Computed values

## AcB₆O₁₈Ra₆Tm (R3̄)
r²SCAN results
V/N: 15.8 A^3/atom

## Li2CuAs (F-43m)
HSE results
calculated minimum direct energy gap: 1.45 eV

## S₃Sc₂ (Fddd), temperature: 300
Boltzmann equation in PET-MAD, on a structure that the potential relaxed and DFT didn't results
isotropic average of the lattice thermal conductivity κl at 300 K from MLP-based BTE calculations: 5.50 W m-1 K-1
largest eigenvalue of the κl tensor at 300 K (MLIP + BTE): 5.95 W m-1 K-1
lattice thermal conductivity along the least conductive direction at 300 K (BTE, machine-learned potential): 4.91 W m-1 K-1
highest-to-lowest directional ratio of lattice thermal conductivity κl at 300 K obtained by solving the BTE with a machine learning potential (MLP): 1.21
mean phonon thermal conductivity κph at 300 K for isotopically pure material (Boltzmann transport, machine-learned force field): 5.52 W m-1 K-1
mean relative phonon linewidth at 300 K (BTE, machine-learning potential): 1.08 %

## Cu₄Ge₃O₈ (R3̄m)
r²SCAN results
density: 6.11 g/cm³
E_hull (compound itself excluded from the hull): 114 meV atom⁻¹
cohesive energy per atom: 4.51 eV per atom

## Zn3Al2Ge3P8 (P-4)
HSE results
calculated energy band gap: 1.94 eV

## HfN₄Nb₂O (Cmc2₁)
r²SCAN results
calculated energy band gap: 1.38 eV

## AlGaIn₂SiTe₄ (P1)
Boltzmann equation in r2SCAN+rVV10 results
ratio of largest to smallest principal lattice thermal conductivity at 300 K from the phonon Boltzmann equation at the r²SCAN level: 1.14
lowest directional κL at 300 K (r2SCAN, phonon BTE): 4.02 W m-1 K-1
r2SCAN BTE lattice thermal conductivity at 300 K, averaged over x, y and z: 4.27 W m-1 K-1

## Be₁₂Li₂Mg₃N₁₂Si (P3̄1m)
MPB, on r2SCAN with the gap of HSE06 results
minimum wavelength for anomalous GVD in a waveguide: 505 nm

## HfO₂ (Pbca)
r²SCAN results
E_form: -3.79 eV per atom
experiment: HfO2 (phase not stated): formation enthalpy = -1113 kJ/mol (298 K)

## Al₂O₇Te₂ (P3̄m1)
r²SCAN results
density: 3.23 g/cm³
E_hull (compound itself excluded from the hull): 136 meV atom⁻¹
cohesive energy per atom: 4.83 eV per atom

## NiO₆Ta₂ (Pbcn)
r2SCAN+U, with HSE06's ε∞ results
static dielectric constant: 18.4
experiment: NiO6Ta2 (P42/mnm): static permittivity = 25 (ceramic, microwave frequency)

## Zr6RuOs2 (I4/mcm), (110) surface
r²SCAN results
surface energy σ: 1.95 J/m2

## GeRh₃Sn₂ (P6̄), spin-orbit: if heavy
the Boltzmann equation for a metal (r2SCAN, scaled by Ziman's formula, with PBEsol's spin-orbit correction) results
electrical resistivity due to phonon scattering at 77 K in the Ziman approximation, using r2SCAN with any correction for spin-orbit interaction: 2.25 μΩ·cm

## O₄S₃Y₄ (Amm2), temperature: 300
r²SCAN results
maximum directional lattice thermal conductivity at 300 K from the Boltzmann transport equation with r2SCAN: 9.58 W m-1 K-1
average LTC at 300 K excluding isotope scattering, from r2SCAN Boltzmann transport calculations: 7.05 W m-1 K-1
four-phonon scattering fraction for heat-carrying modes at 300 K from the Boltzmann transport equation with r2SCAN: 5.0 %
MFP below which phonons contribute 50% of κ_lat at 300 K (r²SCAN, BTE): 21.6 nm
lattice contribution to the thermal conductivity along a at 300 K (Boltzmann transport, r2SCAN functional): 7.67 W m-1 K-1
component of the lattice thermal conductivity tensor along b at 300 K (DFT-r2SCAN, BTE): 9.58 W m-1 K-1

## Sn3Ge5Si2O20 (Cmm2), (112) surface
r²SCAN results
surface energy σ: 1.03 J/m2

## AgAuGeMgTe₄ (I4̄)
r²SCAN results
net spin moment: 0.00 μ_B/atom

## Co₈Sn (I4/mmm)
r²SCAN results
maximum atomic magnetic moment μ_max: 1.90 μ_B
magnetization: 1.55 T
abs(P(EF)): 50 %
energy advantage of parallel spin alignment over the best alternative arrangement: 149 meV per magnetic atom

## B₆C (C2/m)
r²SCAN results
shear elastic modulus: 170 GPa
Young's modulus of elasticity: 405 GPa

## Au₂Br₆LuTl (P1)
HSEsol results
remark: without LO-TO splitting
highest-frequency Γ mode without LO–TO splitting: 244 cm^-1

## In₂Ni₃Sn (P6/mmm)
r²SCAN results
bulk modulus B0: 122 GPa

## AsAu₃S₃ (R3c), temperature: 600, carriers: electrons, doping: 19
strained cells' stresses (r2SCAN+rVV10) results
longitudinal elastic constant cl (input to AMSET): 58 GPa

## MoN₃Nd (Pna2₁)
r²SCAN results
remark: 4f moments left out
net spin moment: 0.00 μ_B/atom

## Bi₂Cs₅PSn (Pnma)
HSE results
calculated energy band gap: 0.88 eV

## FeMn₂N₃ (I4/mmm)
r²SCAN results
net spin moment: 0.00 μ_B/atom

## Au3Sn2Sb (P63/mmc)
r2SCAN+rVV10 results
V/N: 22.9 A^3/atom

## BeZnSb4 (P41), temperature: 300
Boltzmann equation in r2SCAN results
r2SCAN BTE lattice thermal conductivity at 300 K, averaged over x, y and z: 9.29 W m-1 K-1
lowest directional κL at 300 K (r2SCAN, phonon BTE): 8.14 W m-1 K-1
ratio of largest to smallest principal lattice thermal conductivity at 300 K from the phonon Boltzmann equation at the r²SCAN level: 1.21
r2SCAN Boltzmann-equation mean phonon linewidth relative to frequency at 300 K: 0.53 %
off-diagonal fraction κOD/κL at 300 K (BTE, r2SCAN): 0.63 %

## Au₆O₃₀Pd₁₉Pt₂ (Immm), (100) face
r²SCAN results
vacuum work function: 5.54 eV

## AlNbO₄ (I4₁md)
DD-RSH-CAM with spin-orbit coupling results
calculated difference between the lowest direct and fundamental band gaps (E_dir − Eg) in DD-RSH-CAM: 0.00 eV

## F₃HTl₂ (Immm)
HSE06 with spin-orbit coupling where it matters, at 300 K results
HSE06 hole DOS mass: 3.78 m0

## Be₂O₄Si (I4̄)
r²SCAN results
E_form: -2.90 eV per atom
experiment: Be2O4Si (phenacite, R-3): formation enthalpy = -512.5 kcal/mol (298 K)

## Bi₂Cs₂NbO₁₂RbV₂ (C2/c)
GGA-PBEsol results
V/N: 17.6 A^3/atom

## Al₃Ge₅Mo₄ (Pm)
r2SCAN, with independent particles results
imaginary part of the film's refractive index at 365 nm: 2.27
film refractive index at 365 nm: 3.88